According to vdW-DF-cx, Pb8SeS5Te2 (space group Fmm2, No. 42) has a direction-averaged hole mass mh (harmonic mean) of 0.171 mₑ.
According to GGA-PBEsol, Rb5CuBi2 (space group R-3m) (remark: doubtful: the gap is so narrow that the bands may be inverted) has a direction-averaged hole mass mh (harmonic mean) of 1.056 mₑ.
At the rVV10 level, a nanosheet of MgBrAt (space group C2/m, No. 12) (1 layer) (remark: doubtful) shows a direction-averaged hole mass mh (harmonic mean) of 0.415 mₑ.
At the DFT-LDA level, Ba2PdSe (space group R-3m, No. 166) shows a direction-averaged hole mass mh (harmonic mean) of 0.374 mₑ.
According to GGA-PBEsol, Sc4SiGe3O14 (space group R-3m, No. 166) has a direction-averaged hole mass mh (harmonic mean) of 1.672 mₑ and a median energy of optical excitations of 8.020 eV.
According to rVV10, a nanosheet of MgSn2O3 (space group Pmmn, No. 59) (1 layer) (remark: doubtful) has a direction-averaged hole mass mh (harmonic mean) of 5.411 mₑ.
According to TASK, Na3CuHg2Ge2S8 (space group C2) (remark: doubtful) has a direction-averaged hole mass mh (harmonic mean) of 1.303 mₑ.
At the r²SCAN level, BaMo2O6 (space group C2/m, No. 12) (remark: doubtful) shows a direction-averaged hole mass mh (harmonic mean) of 2.128 mₑ.
According to PBEsol+D3, InSiTe3 (space group P-31m, No. 162) has a direction-averaged hole mass mh (harmonic mean) of 0.365 mₑ.
At the r²SCAN level, Cd4AtCl7 (space group P1) (remark: doubtful) shows a direction-averaged hole mass mh (harmonic mean) of 1.910 mₑ.
According to r²SCAN, KTlI2 (space group C2/m, No. 12) has a direction-averaged hole mass mh (harmonic mean) of 1.083 mₑ, a Voigt–Reuss–Hill shear modulus of 6.35 GPa, a modulus of elasticity (Hill average) of 16.56 GPa, a Poisson's ratio (Hill) of 0.305, an isotropic aggregate VP of 2.206 km s⁻¹ and a transverse elastic wave velocity in the polycrystal of 1.169 km s⁻¹.
According to mBJ, LaSc3Al4O12 (space group Im-3m) has a direction-averaged hole mass mh (harmonic mean) of 0.807 mₑ.
At the rVV10 level, PbGeSn2Se3Te (space group Amm2, No. 38) (remark: doubtful) shows a direction-averaged hole mass mh (harmonic mean) of 0.275 mₑ.
At the N12 level, CsRb3Pd2H4 (space group Amm2, No. 38) shows a direction-averaged hole mass mh (harmonic mean) of 2.242 mₑ, a Voigt–Reuss–Hill shear modulus of 6.25 GPa, a modulus of elasticity (Hill average) of 15.99 GPa, a highest Γ-point phonon frequency of the simulation cell of 1642 cm⁻¹, a ΔE_mix vs. I4/mmm Cs2PdH2 and I4/mmm Rb2PdH2 of 4.644 meV/atom and a Poisson's ratio (Hill) of 0.279.
According to r²SCAN, gallium niobate (space group P2/c, No. 13) (remark: doubtful) has a direction-averaged hole mass mh (harmonic mean) of 2.134 mₑ.
At the GGA-PBEsol level, Ga2Al2PSbAs2 (space group Pm, No. 6) (remark: doubtful) shows a direction-averaged hole mass mh (harmonic mean) of 0.324 mₑ.